{"compound": "ScGaN2", "space_group": "Pmmn", "method": "PET-MAD-S 1.6 (machine-learned potential)", "mean atomic volume [Å³ per atom]": 10.4}
{"compound": "trigonal Ge2Mo3C3Sn2", "space_group": "P3m1, trigonal", "method": "SCAN", "electronic DOS in a window of about ±0.2 eV centered on the Fermi energy [states/eV per atom]": 0.471}
{"compound": "monoclinic Cd2As3I", "space_group": "C2/c, monoclinic", "system": "(001)-plane biaxial strain: +4.5%, cell clamped out of plane", "method": "PBEsol", "remark": "doubtful", "total energy per atom referenced to zero strain [meV atom⁻¹]": 31.89}
{"compound": "TiMoS4", "space_group": "P2/m", "method": "PBE+D3(BJ)", "electronic DOS in a window of about ±0.2 eV centered on the Fermi energy [states/eV per atom]": 0.540}